First-principles data

A Ga atom (neighbours O at 1.78, 1.79 and 1.87 Å; nearest metal Ga at 2.73 Å; 1.78 Å from the defect) at an O vacancy with one H 3.9 Å away (charge 0; as H on metal; the missing O was bonded to 1 In and 2 Ga; the metals nearest to the vacant site are Ga at 1.8 Å, In at 1.8 Å, Ga at 2.3 Å, In at 3.3 Å and Ga at 3.5 Å) in amorphous oxide of In and Ga in the atomic ratio 1:5 was studied in r²SCAN (remark: a learned potential made the glass; this form is never the stable one in HSE06), where its s-projected atomic spin population (PAW sphere) equals 0.024 electrons, its spin-up minus spin-down p occupancy of the atom's PAW sphere equals 0.052 electrons and its atomic d spin population ρd within the PAW radius equals 0.018 electrons.
Within LAK on r2SCAN geometries, a Ga atom (neighbours O at 1.84, 1.92, 1.92 and 2.13 Å; H at 1.70 Å; nearest metal Zn at 3.08 Å; 1.69 Å from the defect) at an O vacancy holding one H (charge 0; as H on metal; the missing O was bonded to 1 In, 1 Ga and 1 Zn; nearest metals Ga at 1.7 Å, Zn at 1.9 Å, In at 2.5 Å, In at 3.7 Å and In at 3.9 Å) in a-In–Ga–Zn–O with cation ratio In:Ga:Zn = 2:1:1 (remark: a learned potential made the glass; it may ionize in a larger cell; this form is never the stable one in HSE06) is found to have a s-projected atomic spin population (PAW sphere) of 0.013 electrons, a spin-up minus spin-down p occupancy of the atom's PAW sphere of 0.018 electrons and an atomic d spin population ρd within the PAW radius of 0.003 electrons.
A Ga atom (neighbours O at 1.87, 1.87 and 1.93 Å; H at 1.54 Å; nearest metal In at 2.93 Å; 1.54 Å from the defect) at an O vacancy holding one H (charge 0; as H on metal; the missing O was bonded to 2 In and 1 Ga; nearest metals In at 2.0 Å, Ga at 2.2 Å, Ga at 2.9 Å, In at 3.3 Å and In at 3.6 Å) in amorphous oxide of In and Ga in the atomic ratio 3:1 was studied in r²SCAN (remark: a learned potential made the glass; it may ionize in a larger cell; this form is never the stable one in HSE06), where its s-projected atomic spin population (PAW sphere) equals 0.007 electrons, its spin-up minus spin-down p occupancy of the atom's PAW sphere equals 0.009 electrons and its atomic d spin population ρd within the PAW radius equals 0.002 electrons.
Within r²SCAN, an H atom (neighbours Zn at 1.74 Å (which has 3 O), In at 1.93 Å (5 O); nearest O at 2.46 and 2.49 Å) at an O vacancy holding one H (charge 0; as H on metal; the missing O was bonded to 2 In and 1 Zn; nearest metals In at 1.9 Å, Zn at 2.0 Å, In at 2.5 Å, Ga at 3.3 Å and In at 3.5 Å) in a-In–Ga–Zn–O with cation ratio In:Ga:Zn = 3:1:1 (remark: a learned potential made the glass; it may ionize in a larger cell; this form is never the stable one in HSE06) is found to have a s-projected atomic spin population (PAW sphere) of 0.021 electrons.
Within LAK on r2SCAN geometries, an In atom (neighbours O at 2.07, 2.14 and 2.14 Å; nearest metal In at 3.11 Å; 2.99 Å from the defect) with the most spin in its sphere at an O vacancy holding one H (charge 0; as H on metal; the missing O was bonded to 2 In and 1 Ga; nearest metals Ga at 1.8 Å, In at 2.3 Å, Zn at 2.9 Å, In at 3.0 Å and Ga at 3.1 Å) in reduced-density amorphous InGaZnO4 (ρ = 4.75 g cm⁻³) (remark: a learned potential made the glass; this form is never the stable one in HSE06) is found to have a s-projected atomic spin population (PAW sphere) of 0.234 electrons, a spin-up minus spin-down p occupancy of the atom's PAW sphere of 0.085 electrons and an atomic d spin population ρd within the PAW radius of -0.004 electrons.
An O atom (neighbours In at 2.10 Å (which has 5 O), In at 2.17 Å (5 O), In at 2.27 Å (6 O), In at 2.34 Å (5 O); 2.79 Å from the defect) at an O vacancy with one H 3.6 Å away (charge 0; as H on metal; the missing O was bonded to 4 In; the metals nearest to the vacant site are In at 2.0 Å, In at 2.2 Å, In at 2.4 Å, In at 2.5 Å and In at 3.5 Å) in amorphous oxide of In and Zn in the atomic ratio 5:1 was studied in r²SCAN (remark: a learned potential made the glass; it may ionize in a larger cell; this form is never the stable one in HSE06), where its s-projected atomic spin population (PAW sphere) equals 0.004 electrons and its spin-up minus spin-down p occupancy of the atom's PAW sphere equals 0.034 electrons.
An O atom (neighbours Ga at 1.84 Å (which has 4 O), Ga at 1.93 Å (5 O), Ga at 1.96 Å (3 O); 3.06 Å from the defect) at an O vacancy with one H 3.7 Å away (charge 0; as H on metal; the missing O was bonded to 3 Ga; the metals nearest to the vacant site are Ga at 1.8 Å, Ga at 1.9 Å, In at 2.7 Å, Ga at 2.9 Å and Ga at 3.8 Å) in amorphous oxide of In and Ga in the atomic ratio 1:2 was studied in LAK on r2SCAN geometries (remark: a learned potential made the glass; this form is never the stable one in HSE06), where its s-projected atomic spin population (PAW sphere) equals 0.007 electrons and its spin-up minus spin-down p occupancy of the atom's PAW sphere equals 0.046 electrons.
Within HSE06 on r2SCAN geometries, an In atom (neighbours O at 2.06, 2.16, 2.21, 2.29, 2.35, 2.40 and 2.48 Å; nearest metal Zn at 2.88 Å; 4.09 Å from the defect) at an O vacancy holding one H (charge 0; as H on metal; the missing O was bonded to 4 In; nearest metals In at 2.1 Å, In at 2.1 Å, In at 2.1 Å, In at 2.6 Å and In at 2.9 Å) in a-In–Ga–Zn–O with cation ratio In:Ga:Zn = 3:2:1 (remark: a learned potential made the glass; it may ionize in a larger cell; this form is never the stable one in HSE06) is found to have a s-projected atomic spin population (PAW sphere) of 0.004 electrons, a spin-up minus spin-down p occupancy of the atom's PAW sphere of 0.002 electrons and an atomic d spin population ρd within the PAW radius of 0.001 electrons.
Within LAK on r2SCAN geometries, an O atom (neighbours Zn at 2.05 Å (which has 5 O), In at 2.18 Å (5 O), In at 2.25 Å (6 O), In at 2.31 Å (5 O); 3.13 Å from the defect) at an O vacancy with one H 2.0 Å away (charge 0; as H on metal; the missing O was bonded to 2 In and 2 Zn; the metals nearest to the vacant site are Zn at 1.9 Å, In at 2.0 Å, In at 2.2 Å, Zn at 3.0 Å and Zn at 3.3 Å) in amorphous oxide of In and Zn in the atomic ratio 1:2 (remark: a learned potential made the glass; it may ionize in a larger cell; this form is never the stable one in HSE06) is found to have a s-projected atomic spin population (PAW sphere) of 0.004 electrons and a spin-up minus spin-down p occupancy of the atom's PAW sphere of 0.042 electrons.
An O atom (neighbours Ga at 1.83 Å (which has 4 O), Ga at 1.85 Å (3 O), Ga at 1.90 Å (5 O); 3.36 Å from the defect) at an O vacancy holding one H (charge 0; as H on metal; the missing O was bonded to 3 Ga; nearest metals Ga at 1.6 Å, Ga at 1.7 Å, Ga at 2.3 Å, Ga at 3.3 Å and Ga at 3.4 Å) in amorphous Ga-Zn oxide (Ga:Zn = 5:1) was studied in HSE06 on r2SCAN geometries (remark: a learned potential made the glass; this form is never the stable one in HSE06), where its s-projected atomic spin population (PAW sphere) equals 0.007 electrons and its spin-up minus spin-down p occupancy of the atom's PAW sphere equals 0.050 electrons.
A Ga atom (neighbours O at 1.79, 1.85 and 1.96 Å; nearest metal Zn at 2.88 Å; 1.83 Å from the defect) with the most spin in its sphere at an O vacancy with one H 3.8 Å away (charge 0; as H on metal; the missing O was bonded to 2 In and 1 Zn; the metals nearest to the vacant site are Zn at 1.6 Å, Ga at 1.8 Å, Zn at 2.2 Å, Zn at 3.1 Å and In at 3.1 Å) in a-In–Ga–Zn–O with cation ratio In:Ga:Zn = 2:1:2 was studied in HSE06 on r2SCAN geometries (remark: a learned potential made the glass; this form is never the stable one in HSE06), where its s-projected atomic spin population (PAW sphere) equals 0.082 electrons, its spin-up minus spin-down p occupancy of the atom's PAW sphere equals 0.095 electrons and its atomic d spin population ρd within the PAW radius equals 0.017 electrons.
Within r²SCAN, a Zn atom (neighbours O at 2.00, 2.00, 2.02, 2.13 and 2.23 Å; nearest metal Ga at 2.99 Å; 4.88 Å from the defect) at an O vacancy holding one H (charge 0; as H on metal; the missing O was bonded to 1 Ga and 2 Zn; nearest metals Zn at 1.7 Å, Ga at 1.9 Å, Zn at 2.3 Å, Zn at 3.2 Å and Zn at 3.4 Å) in amorphous oxide of Ga and Zn in the atomic ratio 1:2 (remark: a learned potential made the glass; it may ionize in a larger cell; this form is never the stable one in HSE06) is found to have a s-projected atomic spin population (PAW sphere) of 0.004 electrons, a spin-up minus spin-down p occupancy of the atom's PAW sphere of 0.003 electrons and an atomic d spin population ρd within the PAW radius of 0.002 electrons.
Within LAK on r2SCAN geometries, an In atom (neighbours O at 2.12, 2.17, 2.17, 2.23, 2.32 and 2.53 Å; nearest metal In at 3.26 Å; 5.07 Å from the defect) at an O vacancy holding one H (charge 0; as H on metal; the missing O was bonded to 1 In and 2 Zn; nearest metals Zn at 1.9 Å, In at 2.2 Å, Zn at 2.2 Å, In at 2.8 Å and Zn at 3.1 Å) in a-In–Ga–Zn–O with cation ratio In:Ga:Zn = 2:1:3 (remark: a learned potential made the glass; it may ionize in a larger cell; this form is never the stable one in HSE06) is found to have a s-projected atomic spin population (PAW sphere) of 0.002 electrons, a spin-up minus spin-down p occupancy of the atom's PAW sphere of 0.000 electrons and an atomic d spin population ρd within the PAW radius of 0.000 electrons.
An O atom (neighbours Ga at 1.95 Å (which has 5 O), In at 2.17 Å (4 O), In at 2.26 Å (5 O), In at 2.34 Å (6 O); 2.74 Å from the defect) at an O vacancy holding one H (charge 0; as H on metal; the missing O was bonded to 2 In and 2 Ga; nearest metals Ga at 2.0 Å, In at 2.1 Å, Ga at 2.2 Å, In at 2.2 Å and Zn at 3.4 Å) in amorphous In-Ga-Zn oxide (In:Ga:Zn = 2:3:1) was studied in HSE06 on r2SCAN geometries (remark: a learned potential made the glass; it may ionize in a larger cell; this form is never the stable one in HSE06), where its s-projected atomic spin population (PAW sphere) equals 0.008 electrons and its spin-up minus spin-down p occupancy of the atom's PAW sphere equals 0.056 electrons.
Within r²SCAN, a Zn atom (neighbours O at 1.93, 1.94, 2.21 and 2.34 Å; H at 1.75 Å; nearest metal Ga at 2.85 Å; 1.75 Å from the defect) at an O vacancy holding two H (charge +1; as H2; the missing O was bonded to 2 Ga and 2 Zn; nearest metals Ga at 2.2 Å, Ga at 2.3 Å, Zn at 2.3 Å, Zn at 2.4 Å and Zn at 3.4 Å) in amorphous oxide of Ga and Zn in the atomic ratio 2:1 (remark: a learned potential made the glass; this form is never the stable one in HSE06) is found to have a s-projected atomic spin population (PAW sphere) of 0.040 electrons, a spin-up minus spin-down p occupancy of the atom's PAW sphere of 0.031 electrons and an atomic d spin population ρd within the PAW radius of 0.016 electrons.
Within HSE06 on r2SCAN geometries, an In atom (neighbours O at 2.06, 2.07, 2.10, 2.15 and 2.34 Å; nearest metal Ga at 2.97 Å; 4.13 Å from the defect) at an O vacancy with one H 3.1 Å away (charge 0; as H on metal; the missing O was bonded to 1 In, 1 Ga and 2 Zn; the metals nearest to the vacant site are Zn at 1.9 Å, In at 2.2 Å, In at 2.4 Å, Ga at 2.7 Å and Ga at 3.4 Å) in a-In–Ga–Zn–O with cation ratio In:Ga:Zn = 4:2:3 (remark: a learned potential made the glass; it may ionize in a larger cell; this form is never the stable one in HSE06) is found to have a s-projected atomic spin population (PAW sphere) of 0.004 electrons, a spin-up minus spin-down p occupancy of the atom's PAW sphere of 0.003 electrons and an atomic d spin population ρd within the PAW radius of 0.001 electrons.
An In atom (neighbours O at 2.15, 2.16, 2.18, 2.26, 2.28 and 2.31 Å; nearest metal In at 3.14 Å; 2.4 Å from the defect) at an O vacancy with one H 4.2 Å away (charge 0; as H on metal; the missing O was bonded to 1 In and 2 Ga; the metals nearest to the vacant site are In at 1.9 Å, Zn at 2.0 Å, In at 2.4 Å, In at 2.5 Å and Ga at 3.4 Å) in a-In–Ga–Zn–O with cation ratio In:Ga:Zn = 4:1:1 was studied in r²SCAN (remark: a learned potential made the glass; the structure isn't a minimum in HSE06; this form is never the stable one in HSE06), where its s-projected atomic spin population (PAW sphere) equals -0.001 electrons, its spin-up minus spin-down p occupancy of the atom's PAW sphere equals -0.001 electrons and its atomic d spin population ρd within the PAW radius equals 0.001 electrons.
An H atom (no metal; nearest O at 2.44 and 2.65 Å; H at 0.748 Å) at an O vacancy with two H 2.4 and 2.7 Å away (charge +1; as H2; the missing O was bonded to 1 In, 1 Ga and 1 Zn; the metals nearest to the vacant site are Ga at 2.0 Å, Zn at 2.0 Å, In at 2.9 Å, Ga at 3.1 Å and Ga at 3.2 Å) in a-In–Ga–Zn–O with cation ratio In:Ga:Zn = 1:2:1 was studied in LAK on r2SCAN geometries (remark: a learned potential made the glass; this form is never the stable one in HSE06), where its s-projected atomic spin population (PAW sphere) equals 0.011 electrons.
Within HSE06 on r2SCAN geometries, a Ga atom (neighbours O at 1.77, 1.81, 1.86 and 1.90 Å; nearest metal Ga at 2.82 Å; 5.41 Å from the defect) at an O vacancy holding one H (charge 0; as H on metal; the missing O was bonded to 3 Ga; nearest metals Ga at 1.5 Å, Ga at 2.0 Å, Ga at 3.0 Å, Ga at 3.2 Å and Ga at 3.3 Å) in Ga2O3 in the amorphous phase (remark: a learned potential made the glass; this form is never the stable one in HSE06) is found to have a s-projected atomic spin population (PAW sphere) of 0.003 electrons, a spin-up minus spin-down p occupancy of the atom's PAW sphere of 0.002 electrons and an atomic d spin population ρd within the PAW radius of 0.000 electrons.
Within r²SCAN, a Zn atom (neighbours O at 1.92, 1.99 and 2.04 Å; nearest metal Ga at 2.54 Å; 1.7 Å from the defect) at an O vacancy with one H 2.5 Å away (charge 0; as H on metal; the missing O was bonded to 1 Ga and 2 Zn; the metals nearest to the vacant site are Ga at 1.6 Å, Zn at 1.7 Å, Zn at 2.3 Å, Ga at 3.2 Å and Ga at 3.4 Å) in amorphous Ga-Zn oxide (Ga:Zn = 1:1) (remark: a learned potential made the glass; this form is never the stable one in HSE06) is found to have a s-projected atomic spin population (PAW sphere) of 0.080 electrons, a spin-up minus spin-down p occupancy of the atom's PAW sphere of 0.073 electrons and an atomic d spin population ρd within the PAW radius of 0.006 electrons.
Within LAK on r2SCAN geometries, an H atom (neighbours Zn at 1.62 Å (which has 3 O), Zn at 1.81 Å (4 O), Zn at 1.90 Å (4 O); nearest O at 2.30 and 2.56 Å) at an O vacancy with one H 4.0 Å away (charge 0; as H on metal; the missing O was bonded to 4 Zn; the metals nearest to the vacant site are Zn at 1.7 Å, Zn at 1.9 Å, Zn at 2.0 Å, In at 2.5 Å and Zn at 3.2 Å) in a-In–Ga–Zn–O with cation ratio In:Ga:Zn = 5:1:6 (remark: a learned potential made the glass; it may ionize in a larger cell; this form is never the stable one in HSE06) is found to have a s-projected atomic spin population (PAW sphere) of 0.005 electrons.
Within r²SCAN, an O atom (neighbours In at 2.12 Å (which has 5 O), In at 2.13 Å (3 O), Zn at 2.19 Å (5 O), In at 2.23 Å (6 O); 2.92 Å from the defect) at an O vacancy with one H 2.7 Å away (charge 0; as H on metal; the missing O was bonded to 3 In; the metals nearest to the vacant site are In at 1.7 Å, Zn at 2.4 Å, In at 2.5 Å, Zn at 2.5 Å and Zn at 3.2 Å) in amorphous oxide of In and Zn in the atomic ratio 2:1 (remark: a learned potential made the glass; the structure isn't a minimum in HSE06; it may ionize in a larger cell; this form is never the stable one in HSE06) is found to have a s-projected atomic spin population (PAW sphere) of 0.003 electrons and a spin-up minus spin-down p occupancy of the atom's PAW sphere of 0.036 electrons.
An O atom (neighbours Zn at 1.89 Å (which has 3 O), Zn at 1.97 Å (4 O), Zn at 2.01 Å (4 O), In at 2.23 Å (4 O); 3.37 Å from the defect) at an O vacancy holding one H (charge 0; as H on metal; the missing O was bonded to 3 In; nearest metals In at 2.1 Å, In at 2.2 Å, In at 2.8 Å, In at 3.5 Å and Zn at 3.6 Å) in amorphous oxide of In and Zn in the atomic ratio 1:5 was studied in LAK on r2SCAN geometries (remark: a learned potential made the glass; it may ionize in a larger cell; this form is never the stable one in HSE06), where its s-projected atomic spin population (PAW sphere) equals 0.008 electrons and its spin-up minus spin-down p occupancy of the atom's PAW sphere equals 0.059 electrons.
An O atom (neighbours Ga at 1.85 Å (which has 3 O), Zn at 1.96 Å (4 O), In at 2.14 Å (5 O); 3.1 Å from the defect) at an O vacancy holding one H (charge 0; as H on metal; the missing O was bonded to 1 Ga and 3 Zn; nearest metals Zn at 1.6 Å, Ga at 1.8 Å, Zn at 2.2 Å, Zn at 2.7 Å and Zn at 3.5 Å) in a-In–Ga–Zn–O with cation ratio In:Ga:Zn = 1:3:6 was studied in r²SCAN (remark: a learned potential made the glass; this form is never the stable one in HSE06), where its s-projected atomic spin population (PAW sphere) equals 0.008 electrons and its spin-up minus spin-down p occupancy of the atom's PAW sphere equals 0.071 electrons.
An H atom (neighbours In at 1.78 Å (which has 4 O), In at 2.12 Å (4 O), Zn at 2.19 Å (4 O); nearest O at 2.26 and 2.66 Å) at an O vacancy with one H 2.5 Å away (charge 0; as H on metal; the missing O was bonded to 1 In, 1 Ga and 2 Zn; the metals nearest to the vacant site are Ga at 1.8 Å, Zn at 2.1 Å, In at 2.4 Å, Zn at 2.5 Å and Ga at 3.3 Å) in a-In–Ga–Zn–O with cation ratio In:Ga:Zn = 1:1:4 was studied in LAK on r2SCAN geometries (remark: a learned potential made the glass; this form is never the stable one in HSE06), where its s-projected atomic spin population (PAW sphere) equals 0.010 electrons.
An O atom (neighbours Zn at 1.94 Å (which has 3 O), Zn at 2.01 Å (4 O), In at 2.11 Å (5 O), In at 2.19 Å (6 O); 2.62 Å from the defect) at an O vacancy with one H 2.7 Å away (charge 0; as H on metal; the missing O was bonded to 2 In and 1 Zn; the metals nearest to the vacant site are In at 1.7 Å, Zn at 2.1 Å, In at 2.2 Å, In at 3.1 Å and Zn at 3.7 Å) in amorphous oxide of In and Zn in the atomic ratio 1:1 was studied in LAK on r2SCAN geometries (remark: a learned potential made the glass; this form is never the stable one in HSE06), where its s-projected atomic spin population (PAW sphere) equals 0.003 electrons and its spin-up minus spin-down p occupancy of the atom's PAW sphere equals 0.040 electrons.
Within HSE06 on r2SCAN geometries, an O atom (neighbours Ga at 1.79 Å (which has 4 O), Zn at 1.89 Å (3 O), Zn at 1.97 Å (4 O); 3.08 Å from the defect) at an O vacancy holding one H (charge 0; as H on metal; the missing O was bonded to 4 Zn; nearest metals Zn at 1.9 Å, Zn at 2.0 Å, Zn at 2.1 Å, Zn at 2.4 Å and Zn at 3.6 Å) in amorphous oxide of Ga and Zn in the atomic ratio 1:5 (remark: a learned potential made the glass; this form is never the stable one in HSE06) is found to have a s-projected atomic spin population (PAW sphere) of 0.005 electrons and a spin-up minus spin-down p occupancy of the atom's PAW sphere of 0.049 electrons.
Within HSE06 on r2SCAN geometries, an In atom (neighbours O at 2.06, 2.08, 2.15, 2.24, 2.40 and 2.56 Å; nearest metal Ga at 3.06 Å; 5.25 Å from the defect) at an O vacancy holding one H (charge 0; as H on metal; the missing O was bonded to 3 In and 1 Ga; nearest metals Ga at 2.1 Å, In at 2.5 Å, In at 2.7 Å, In at 3.2 Å and In at 3.2 Å) in amorphous oxide of In and Ga in the atomic ratio 1:1 (remark: a learned potential made the glass; this form is never the stable one in HSE06) is found to have a s-projected atomic spin population (PAW sphere) of 0.002 electrons, a spin-up minus spin-down p occupancy of the atom's PAW sphere of 0.002 electrons and an atomic d spin population ρd within the PAW radius of 0.001 electrons.
An In atom (neighbours O at 2.12, 2.13, 2.20, 2.29, 2.31 and 2.46 Å; nearest metal Ga at 3.15 Å; 2.14 Å from the defect) at an O vacancy (charge +1; the missing O was bonded to 2 In and 1 Ga; nearest metals Ga at 1.8 Å, In at 2.1 Å, In at 2.3 Å, In at 3.2 Å and Ga at 3.3 Å) in amorphous In-Ga oxide (In:Ga = 2:1) was studied in HSE06 on r2SCAN geometries (remark: a learned potential made the glass; the structure isn't a minimum in HSE06; it may ionize in a larger cell; this form is never the stable one in HSE06), where its s-projected atomic spin population (PAW sphere) equals 0.027 electrons, its spin-up minus spin-down p occupancy of the atom's PAW sphere equals 0.017 electrons and its atomic d spin population ρd within the PAW radius equals 0.004 electrons.